Computed values

Task: estimate the r²SCAN result for Cr3GaMg2S8 (R-3m, rhombohedral).
Answer: ab-plane effective electron mass 0.48 m_e and electron effective mass along [001] 0.42 m_e

Task: estimate the r²SCAN result for TcFr4O5 (I4, tetragonal).
Answer: ab-plane effective electron mass 2.9 m_e and electron effective mass along [001] 6.5 m_e